formula	symmetry	case	theory	remark	result
stannite HgCu2GeS4	I-42m	substitutional Si on the Hg site (SiHg), 1/4 substitution	TM	doubtful: the moment doesn't fit the electron count, so bands are partly filled on this k-mesh	computed highest occupied to lowest unoccupied eigenvalue gap 0.000 eV
alpha-gallium fluoride	-	(10-10) surface plane, thickness t = 7.2 Å	r2SCAN meta-GGA	-	CBM depth below vacuum 5.01 eV
La3AuAl3Si2	P31m	neutral La-on-Al antisite, 27-atom cell, from the pure elements	PET-OMAD-S (machine-learned potential)	-	defect formation energy 0.39 eV
famatinite-type Cu3AsSe4	-	-	LAK	doubtful: the average over energy may be far from the value at the Fermi level itself, and can even change the other way	average DOS within approximately ±0.4 eV of the Fermi level 0.292 states/eV per atom
Ga3AlN4	Cm	(010) surface, 4.7 Å film	DFT (PBEsol)	-	CBM depth below vacuum 4.12 eV
trigonal BiSF	P3m1	2D form, 1-layer	rev-vdW-DF2	-	computed lowest direct bandgap 2.195 eV
RuNbO4	I41md	-	SevenNet-l3i5 (machine-learned potential)	-	lowest Γ-point phonon frequency excluding acoustic modes (imaginary reported as negative) 119.1 1/cm
orthorhombic Sn3Pt2IrRu3Ti3	Imm2	-	DFT (PBEsol)	-	average DOS within approximately ±0.4 eV of the Fermi level 0.391 states/eV per atom; Voigt–Reuss–Hill shear modulus 85.45 GPa; Hill-averaged Young's modulus 226.7 GPa; maximum zone-centre phonon frequency ω_max of the modelled cell 255.5 1/cm; ΔH_mix relative to TiRuIrSn (I-4m2) and TiRuPtSn (I-4m2) -3.492 meV per atom; Poisson's ratio (Voigt–Reuss–Hill average) 0.326
orthorhombic ordered CdS0.5Se0.5	Pmm2	neutral Se monovacancy (VSe) (site 1 of 3), 32 atoms/cell	evGW0@r²SCAN	-	computed width of the largest electronic gap close to EF 2.137 eV; computed highest occupied to lowest unoccupied eigenvalue gap 2.137 eV
NbMoPt2Al4	Pmm2	neutral Mo vacancy, 32-atom cell	r2SCAN meta-GGA	-	mean radial displacement of the defect's first coordination shell (positive outward) 0.041 Å; largest displacement of a host atom 1.026 Å
triclinic Al10CuMo	P-1	neutral interstitial B (B(i)), 36 atoms/cell	SG4	-	average DOS within approximately ±0.4 eV of the Fermi level 0.449 states/eV per atom
InAgTi	-	(11-20) thin film, t ≈ 9 Å, outermost Ag atoms replaced with Mg	HSE06 hybrid DFT	doubtful	E_vac − EF 3.88 eV